{"formula": "zirconium monoboride", "sg": "#55", "xc": "PBE", "net magnetization [μB/atom]": 0.0}
{"formula": "LiSc2BCl2", "sg": "P-3m1", "xc": "r2SCAN", "net magnetization [μB/atom]": 0.0}
{"formula": "Cs2PtCl4", "sg": "P4/mmm", "xc": "r²SCAN+rVV10", "net magnetization [μB/atom]": 0.0}
{"formula": "O6 Rb1 Sc1 Se2", "sg": "#186", "xc": "r2SCAN", "net magnetization [μB/atom]": 0.0}